{"formula": "W", "sg": "Im-3m, cubic", "case": "periodically ordered alloy containing 1 Cr_W per 16 W lattice sites, W15Cr cell in Pm-3m, no net charge, uniaxial-stress tension in [100], other stress components zero", "xc": "DFT (r2SCAN)", "remark": "run without spin, though a magnetic state lies lower at the highest stress", "true tensile stress (at 1% tensile strain) [GPa]": 4.19, "true tensile stress (at 2.5% tensile strain) [GPa]": 9.99, "true tensile stress (at 5% tensile strain) [GPa]": 18.6, "true tensile stress (at 7.5% tensile strain) [GPa]": 25.5, "true tensile stress (at 10% tensile strain) [GPa]": 29.6, "true tensile stress (at 12.5% tensile strain) [GPa]": 31.3}
{"formula": "Al3 Ni2", "sg": "P-3m1, trigonal", "case": "D5₁₃ structure, uniaxial tension along [2-1-10], all other stress components relaxed", "xc": "DFT (PBEsol)", "remark": "past the first instability in r2SCAN", "true tensile stress (at 17.5% tensile strain) [GPa]": 24.7, "true tensile stress (at 20% tensile strain) [GPa]": 25.5, "true tensile stress (at 22.5% tensile strain) [GPa]": 25.8, "true tensile stress (at 25% tensile strain) [GPa]": 25.6, "true tensile stress (at 27.5% tensile strain) [GPa]": 25.0}
{"formula": "As1 In1", "sg": "F-43m, cubic", "case": "under [211] uniaxial tensile stress", "xc": "DFT (PBEsol)", "true tensile stress (at 15% tensile strain) [GPa]": 8.98, "true tensile stress (at 17.5% tensile strain) [GPa]": 9.70, "true tensile stress (at 20% tensile strain) [GPa]": 10.1, "true tensile stress (at 21.3% tensile strain) [GPa]": 10.2, "true tensile stress (at 22.5% tensile strain) [GPa]": 10.2, "true tensile stress (at 23.8% tensile strain) [GPa]": 9.94}
{"formula": "Cd1 S1", "sg": "F-43m, cubic", "case": "under [100] uniaxial tensile stress", "xc": "DFT (r2SCAN)", "remark": "past the first instability in r2SCAN", "true tensile stress (at 25% tensile strain) [GPa]": 12.7, "true tensile stress (at 27.5% tensile strain) [GPa]": 14.4, "true tensile stress (at 30% tensile strain) [GPa]": 16.0, "true tensile stress (at 32.5% tensile strain) [GPa]": 17.6, "true tensile stress (at 35% tensile strain) [GPa]": 19.1, "true tensile stress (at 37.5% tensile strain) [GPa]": 20.4}
{"formula": "B2 Ti1", "sg": "P6/mmm, hexagonal", "case": "structure type AlB2, tensile axis ∥ [10-10], other σ_ij = 0", "xc": "RPBE", "true tensile stress (at 15% tensile strain) [GPa]": 50.6, "true tensile stress (at 16.2% tensile strain) [GPa]": 50.2, "true tensile stress (at 17.5% tensile strain) [GPa]": 49.0}
{"formula": "HfC", "sg": "Fm-3m", "case": "in tension along [111], other stresses relaxed", "xc": "DFT (r2SCAN)", "remark": "past the first instability in r2SCAN", "true tensile stress (at 17.5% tensile strain) [GPa]": 66.7, "true tensile stress (at 20% tensile strain) [GPa]": 72.2, "true tensile stress (at 22.5% tensile strain) [GPa]": 76.9, "true tensile stress (at 25% tensile strain) [GPa]": 80.6, "true tensile stress (at 27.5% tensile strain) [GPa]": 83.5, "true tensile stress (at 30% tensile strain) [GPa]": 85.5}
{"formula": "PtAl2", "sg": "Fm-3m", "case": "fluorite-type structure, in uniaxial strain normal to (100), lateral lattice held", "xc": "DFT (r2SCAN)", "true tensile stress (at 18% tensile strain) [GPa]": 22.2, "true tensile stress (at 21% tensile strain) [GPa]": 24.5, "true tensile stress (at 24% tensile strain) [GPa]": 26.3}
{"formula": "RuSi", "sg": "Pm-3m", "case": "in uniaxial strain normal to (111), lateral lattice held", "xc": "DFT (PBEsol)", "remark": "past the first instability in r2SCAN", "true tensile stress (at 45% tensile strain) [GPa]": 35.9, "true tensile stress (at 48% tensile strain) [GPa]": 35.9, "true tensile stress (at 51% tensile strain) [GPa]": 35.9, "true tensile stress (at 54% tensile strain) [GPa]": 35.8, "true tensile stress (at 57% tensile strain) [GPa]": 35.7, "true tensile stress (at 60% tensile strain) [GPa]": 35.6}
{"formula": "BaZrO3", "sg": "Pm-3m", "case": "cubic perovskite structure, in tension along [111], other stresses relaxed", "xc": "DFT (PBEsol)", "remark": "past the first instability in r2SCAN", "true tensile stress (at 37.5% tensile strain) [GPa]": 49.4, "true tensile stress (at 40% tensile strain) [GPa]": 50.8, "true tensile stress (at 42.5% tensile strain) [GPa]": 51.9, "true tensile stress (at 45% tensile strain) [GPa]": 52.6, "true tensile stress (at 47.5% tensile strain) [GPa]": 53.3, "true tensile stress (at 50% tensile strain) [GPa]": 53.3}
{"formula": "C1 Si1", "sg": "F-43m, cubic", "case": "constant hydrostatic P = 4 GPa, tension ∥ [100], other σ_ij relaxed, σ and ε referenced to the state under P alone", "xc": "DFT (PBEsol)", "true tensile stress (at 1% tensile strain) [GPa]": 3.28, "true tensile stress (at 2.5% tensile strain) [GPa]": 8.40, "true tensile stress (at 5% tensile strain) [GPa]": 17.4, "true tensile stress (at 7.5% tensile strain) [GPa]": 26.8, "true tensile stress (at 10% tensile strain) [GPa]": 36.3, "true tensile stress (at 12.5% tensile strain) [GPa]": 45.8}
{"formula": "Be", "sg": "P63/mmc, hexagonal", "case": "under [0001] uniaxial tensile stress", "xc": "RPBE", "true tensile stress (at 1% tensile strain) [GPa]": 3.58, "true tensile stress (at 2.5% tensile strain) [GPa]": 8.74, "true tensile stress (at 5% tensile strain) [GPa]": 15.4, "true tensile stress (at 7.5% tensile strain) [GPa]": 18.4, "true tensile stress (at 10% tensile strain) [GPa]": 20.2, "true tensile stress (at 12.5% tensile strain) [GPa]": 21.0}
{"formula": "HfO2", "sg": "Pca21", "case": "polar orthorhombic structure, axes b < c < a, in tension along [001], other stresses relaxed", "xc": "DFT (PBEsol)", "true tensile stress (at 10% tensile strain) [GPa]": 25.2, "true tensile stress (at 12.5% tensile strain) [GPa]": 12.0}
{"formula": "CoAl", "sg": "Pm-3m", "case": "in tension along [100], other stresses relaxed", "xc": "DFT (PBEsol)", "true tensile stress (at 15% tensile strain) [GPa]": 15.3, "true tensile stress (at 17.5% tensile strain) [GPa]": 16.4, "true tensile stress (at 20% tensile strain) [GPa]": 17.6, "true tensile stress (at 22.5% tensile strain) [GPa]": 19.2, "true tensile stress (at 25% tensile strain) [GPa]": 21.1}
{"formula": "Co", "sg": "Fm-3m", "case": "in tension along [111], other stresses relaxed", "xc": "RPBE", "true tensile stress (at 1% tensile strain) [GPa]": 3.20, "true tensile stress (at 2.5% tensile strain) [GPa]": 7.67, "true tensile stress (at 5% tensile strain) [GPa]": 14.0, "true tensile stress (at 7.5% tensile strain) [GPa]": 19.3, "true tensile stress (at 10% tensile strain) [GPa]": 23.8}
{"formula": "Ni3 Si1", "sg": "Pm-3m, cubic", "case": "Cu3Au-type (L1_2), tensile loading in the [111] direction, zero transverse and shear stresses", "xc": "RPBE", "remark": "past the first instability in r2SCAN", "true tensile stress (at 10% tensile strain) [GPa]": 21.6, "true tensile stress (at 12.5% tensile strain) [GPa]": 24.5, "true tensile stress (at 15% tensile strain) [GPa]": 26.5, "true tensile stress (at 17.5% tensile strain) [GPa]": 27.7, "true tensile stress (at 20% tensile strain) [GPa]": 28.3, "true tensile stress (at 22.5% tensile strain) [GPa]": 28.5}
{"formula": "N1 Ti1", "sg": "Fm-3m, cubic", "case": "under uniaxial strain perpendicular to (111), in-plane lattice parameters fixed", "xc": "RPBE", "remark": "past the first instability in r2SCAN", "true tensile stress (at 12% tensile strain) [GPa]": 45.5}
{"formula": "Si2 Ti1", "sg": "Cmcm, orthorhombic", "case": "C49, axes ordered a < c < b, [100] uniaxial tension, transverse and shear stresses relaxed", "xc": "DFT (PBEsol)", "remark": "past the first instability in r2SCAN", "true tensile stress (at 15% tensile strain) [GPa]": 21.9, "true tensile stress (at 17.5% tensile strain) [GPa]": 22.1, "true tensile stress (at 20% tensile strain) [GPa]": 21.7, "true tensile stress (at 22.5% tensile strain) [GPa]": 21.4}
{"formula": "Si", "sg": "P63/mmc, hexagonal", "case": "hexagonal-diamond structure, in tension along [0001], other stresses relaxed", "xc": "DFT (r2SCAN)", "true tensile stress (at 1% tensile strain) [GPa]": 2.14, "true tensile stress (at 2.5% tensile strain) [GPa]": 5.19, "true tensile stress (at 5% tensile strain) [GPa]": 9.82, "true tensile stress (at 7.5% tensile strain) [GPa]": 13.8, "true tensile stress (at 10% tensile strain) [GPa]": 17.1, "true tensile stress (at 12.5% tensile strain) [GPa]": 19.5}
{"formula": "Mo", "sg": "Im-3m, cubic", "case": "periodically ordered alloy containing 1 Y_Mo per 16 Mo lattice sites, Mo15Y cell in Pm-3m, no net charge, uniaxial-stress tension in [100], other stress components zero", "xc": "DFT (r2SCAN)", "true tensile stress (at 15% tensile strain) [GPa]": 25.0, "true tensile stress (at 17.5% tensile strain) [GPa]": 23.9}
{"formula": "Al1 Ti1", "sg": "P4/mmm, tetragonal", "case": "L1_0, uniaxial tensile stress along [110] with the remaining stress components relaxed to zero", "xc": "RPBE", "remark": "past the first instability in r2SCAN", "true tensile stress (at 16.2% tensile strain) [GPa]": 9.11, "true tensile stress (at 17.5% tensile strain) [GPa]": 8.12}
{"formula": "Ru", "sg": "P63/mmc, hexagonal", "case": "periodically ordered alloy containing 1 Mn_Ru per 16 Ru lattice sites, neutral Ru15Mn supercell, space group P-6m2, uniaxial tension along [0001], all other stress components relaxed", "xc": "RPBE", "true tensile stress (at 11% tensile strain) [GPa]": 32.9, "true tensile stress (at 12.5% tensile strain) [GPa]": 32.3, "true tensile stress (at 15% tensile strain) [GPa]": 31.8}
{"formula": "HfSi2", "sg": "Cmcm", "case": "C49 structure, axes c < a < b, in tension along [001], other stresses relaxed", "xc": "DFT (PBEsol)", "remark": "past the first instability in r2SCAN", "true tensile stress (at 22.5% tensile strain) [GPa]": 24.1}
{"formula": "Ga1 Sb1", "sg": "F-43m, cubic", "case": "under [100] uniaxial tensile stress", "xc": "DFT (r2SCAN)", "true tensile stress (at 15% tensile strain) [GPa]": 9.73, "true tensile stress (at 17.5% tensile strain) [GPa]": 11.0, "true tensile stress (at 20% tensile strain) [GPa]": 12.0, "true tensile stress (at 22.5% tensile strain) [GPa]": 12.7, "true tensile stress (at 25% tensile strain) [GPa]": 13.2, "true tensile stress (at 27.5% tensile strain) [GPa]": 13.6}
{"formula": "O1 Zn1", "sg": "P63mc, hexagonal", "case": "wurtzite-type, stretched along [2-1-13] with transverse and shear stresses relaxed to zero", "xc": "DFT (r2SCAN)", "true tensile stress (at 1% tensile strain) [GPa]": 1.18, "true tensile stress (at 2.5% tensile strain) [GPa]": 2.95, "true tensile stress (at 5% tensile strain) [GPa]": 5.97, "true tensile stress (at 7.5% tensile strain) [GPa]": 9.03, "true tensile stress (at 10% tensile strain) [GPa]": 12.1, "true tensile stress (at 12.5% tensile strain) [GPa]": 15.0}